According to optB88-vdW, WAs2 in C2/m has an electronic density of states near the Fermi level (within about 0.4 eV) of 0.445 states/eV per atom.